DFT-r2SCAN run on trigonal YPt2ZnGa2 [P-3m1, #164] finished: per-atom electron population of the occupied Ga(4s) states = 1.3, gallium 4s band centre (filled states only, Fermi level at zero) = -7.20 eV, per-atom electron population of the occupied Ga(4p) states = 2.5, gallium 4p band centre (filled states only, Fermi level at zero) = -3.70 eV
DFT-r2SCAN run on triclinic Pd13Sb2 [P-1, #2] finished: per-atom electron population of the occupied Pd(4d) states = 9.3, palladium 4d band centre (filled states only, Fermi level at zero) = -2.56 eV, per-atom electron population of the occupied Sb(5s) states = 1.5, antimony 5s band centre (filled states only, Fermi level at zero) = -10.27 eV, per-atom electron population of the occupied Sb(5p) states = 3.0, antimony 5p band centre (filled states only, Fermi level at zero) = -4.89 eV
DFT-r2SCAN run on hexagonal Sc2TiB6 [P6/mmm, #191] finished: per-atom electron population of the occupied Sc(3d) states = 1.9, scandium 3d band centre (filled states only, Fermi level at zero) = -2.82 eV, per-atom electron population of the occupied Ti(3d) states = 2.7, titanium 3d band centre (filled states only, Fermi level at zero) = -2.25 eV, per-atom electron population of the occupied B(2p) states = 2.6, boron 2p band centre (filled states only, Fermi level at zero) = -3.95 eV
DFT-r2SCAN run on orthorhombic La2PdAu [Pmc21, #26] finished: per-atom electron population of the occupied La(5d) states = 2.1, lanthanum 5d band centre (filled states only, Fermi level at zero) = -2.09 eV, per-atom electron population of the occupied La(4f) states = 0.2, lanthanum 4f band centre (filled states only, Fermi level at zero) = -2.26 eV, per-atom electron population of the occupied Pd(4d) states = 9.2, palladium 4d band centre (filled states only, Fermi level at zero) = -3.18 eV
DFT-r2SCAN run on Sc8GeSe4S3 [R-3m] finished: per-atom electron population of the occupied Sc(3d) states = 1.9, scandium 3d band centre (filled states only, Fermi level at zero) = -3.30 eV, per-atom electron population of the occupied Ge(4s) states = 1.4, germanium 4s band centre (filled states only, Fermi level at zero) = -9.18 eV, per-atom electron population of the occupied Ge(4p) states = 3.4, germanium 4p band centre (filled states only, Fermi level at zero) = -2.50 eV
DFT-r2SCAN run on orthorhombic Y2Mg3Fe2 [Cmmm, #65] finished: per-atom electron population of the occupied Y(4d) states = 2.5, yttrium 4d band centre (filled states only, Fermi level at zero) = -1.65 eV, per-atom electron population of the occupied Fe(3d) states = 6.8, iron 3d band centre (filled states only, Fermi level at zero) = -2.36 eV
DFT-r2SCAN run on tetragonal ZnGaAl5 [P4/mmm, #123] finished: per-atom electron population of the occupied Zn(3d) states = 9.9, zinc 3d band centre (filled states only, Fermi level at zero) = -8.03 eV, per-atom electron population of the occupied Ga(4s) states = 1.2, gallium 4s band centre (filled states only, Fermi level at zero) = -5.76 eV, per-atom electron population of the occupied Ga(4p) states = 2.1, gallium 4p band centre (filled states only, Fermi level at zero) = -4.42 eV
DFT-r2SCAN run on Au8Al2Sn [C2/m] finished: per-atom electron population of the occupied Sn(5p) states = 2.8, tin 5p band centre (filled states only, Fermi level at zero) = -3.91 eV
DFT-r2SCAN run on hexagonal LaPtZn [P-62m, #189] finished: per-atom electron population of the occupied La(5d) states = 2.4, lanthanum 5d band centre (filled states only, Fermi level at zero) = -2.71 eV, per-atom electron population of the occupied La(4f) states = 0.2, lanthanum 4f band centre (filled states only, Fermi level at zero) = -2.28 eV, per-atom electron population of the occupied Pt(5d) states = 9.0, platinum 5d band centre (filled states only, Fermi level at zero) = -3.46 eV
r2SCAN+rVV10 run on monoclinic C16H13ClO2 [P21, #4] finished: per-atom electron population of the occupied Cl(3p) states = 5.1, chlorine 3p band centre (filled states only, valence band top at zero) = -3.77 eV
DFT-r2SCAN run on Tl3Ga9O2S13 [P-6] finished: per-atom electron population of the occupied Tl(6s) states = 1.9, thallium 6s band centre (filled states only, valence band top at zero) = -3.85 eV, per-atom electron population of the occupied Tl(6p) states = 0.7, thallium 6p band centre (filled states only, valence band top at zero) = -2.31 eV, per-atom electron population of the occupied Ga(4s) states = 0.9, gallium 4s band centre (filled states only, valence band top at zero) = -7.30 eV
DFT-r2SCAN run on monoclinic LiLuP4O12 [C2/c, #15] finished: per-atom electron population of the occupied O(2p) states = 5.0, oxygen 2p band centre (filled states only, valence band top at zero) = -2.65 eV
DFT-r2SCAN run on KNH2SO3 [Pbcm] finished: per-atom electron population of the occupied K(3p) states = 6.0, potassium 3p band centre (filled states only, valence band top at zero) = -10.99 eV, per-atom electron population of the occupied N(2p) states = 4.3, nitrogen 2p band centre (filled states only, valence band top at zero) = -4.07 eV, per-atom electron population of the occupied H(1s) states = 0.5, hydrogen 1s band centre (filled states only, valence band top at zero) = -6.75 eV
DFT-r2SCAN run on tetragonal Ba2Cu3ZnGe4 [P-4m2, #115] finished: per-atom electron population of the occupied Ge(4s) states = 1.7, germanium 4s band centre (filled states only, Fermi level at zero) = -8.17 eV, per-atom electron population of the occupied Ge(4p) states = 3.5, germanium 4p band centre (filled states only, Fermi level at zero) = -2.43 eV
r2SCAN+rVV10 run on Rb2PbSeS [P21/m] finished: per-atom electron population of the occupied Rb(4p) states = 6.0, rubidium 4p band centre (filled states only, valence band top at zero) = -10.91 eV, per-atom electron population of the occupied Pb(6s) states = 1.8, lead 6s band centre (filled states only, valence band top at zero) = -7.39 eV, per-atom electron population of the occupied Pb(6p) states = 1.9, per-atom electron population of the occupied Se(4p) states = 4.9
DFT-r2SCAN run on tetragonal Li2Ti2Pt2GaAl [P-4m2, #115] finished: per-atom electron population of the occupied Ti(3d) states = 2.9, titanium 3d band centre (filled states only, valence band top at zero) = -1.60 eV, per-atom electron population of the occupied Pt(5d) states = 8.9, platinum 5d band centre (filled states only, valence band top at zero) = -3.95 eV, per-atom electron population of the occupied Ga(4s) states = 1.2, gallium 4s band centre (filled states only, valence band top at zero) = -6.73 eV
r2SCAN+rVV10 run on triclinic C7H7Cl2CuN7 [P-1, #2] finished: per-atom electron population of the occupied Cu(3d) states = 9.3, copper 3d band centre (filled states only, valence band top at zero) = -2.34 eV, per-atom electron population of the occupied C(2p) states = 2.8, carbon 2p band centre (filled states only, valence band top at zero) = -5.54 eV, per-atom electron population of the occupied N(2p) states = 3.1, nitrogen 2p band centre (filled states only, valence band top at zero) = -5.73 eV
r2SCAN+rVV10 run on β-PbO [Pbcm] finished: per-atom electron population of the occupied Pb(6s) states = 1.7, lead 6s band centre (filled states only, valence band top at zero) = -5.76 eV, per-atom electron population of the occupied Pb(6p) states = 1.2, lead 6p band centre (filled states only, valence band top at zero) = -2.37 eV, per-atom electron population of the occupied O(2p) states = 4.9, oxygen 2p band centre (filled states only, valence band top at zero) = -2.08 eV
DFT-r2SCAN run on Mg2Sn3 [Imma] finished: per-atom electron population of the occupied Sn(5s) states = 1.7, tin 5s band centre (filled states only, Fermi level at zero) = -7.13 eV, per-atom electron population of the occupied Sn(5p) states = 3.0, tin 5p band centre (filled states only, Fermi level at zero) = -2.91 eV
DFT-r2SCAN run on tetragonal BaMgPtGe2 [I-4m2, #119] finished: per-atom electron population of the occupied Ba(5p) states = 6.0, barium 5p band centre (filled states only, Fermi level at zero) = -13.08 eV, per-atom electron population of the occupied Pt(5d) states = 9.1, platinum 5d band centre (filled states only, Fermi level at zero) = -3.00 eV, per-atom electron population of the occupied Ge(4s) states = 1.6, germanium 4s band centre (filled states only, Fermi level at zero) = -8.32 eV
DFT-r2SCAN run on PdPtZn [Pm] finished: per-atom electron population of the occupied Pd(4d) states = 9.5, palladium 4d band centre (filled states only, Fermi level at zero) = -2.87 eV, per-atom electron population of the occupied Pt(5d) states = 9.2, platinum 5d band centre (filled states only, Fermi level at zero) = -3.09 eV, per-atom electron population of the occupied Zn(3d) states = 10, zinc 3d band centre (filled states only, Fermi level at zero) = -7.20 eV
DFT-r2SCAN run on orthorhombic Mg2GaTaN4 [Pmn21, #31] finished: per-atom electron population of the occupied N(2p) states = 4.5, nitrogen 2p band centre (filled states only, valence band top at zero) = -1.85 eV
r2SCAN+rVV10 run on monoclinic Sr3Mg2Bi4 [C2/m, #12] finished: per-atom electron population of the occupied Bi(6s) states = 1.9, bismuth 6s band centre (filled states only, Fermi level at zero) = -10.51 eV, per-atom electron population of the occupied Bi(6p) states = 4.6, bismuth 6p band centre (filled states only, Fermi level at zero) = -1.89 eV
DFT-r2SCAN run on Cs2LiFe(CN)6 [Fm-3m] finished: per-atom electron population of the occupied Cs(5p) states = 6.0, cesium 5p band centre (filled states only, valence band top at zero) = -7.25 eV, per-atom electron population of the occupied Fe(3d) states = 6.6, iron 3d band centre (filled states only, valence band top at zero) = -2.29 eV, per-atom electron population of the occupied C(2p) states = 2.6, carbon 2p band centre (filled states only, valence band top at zero) = -3.51 eV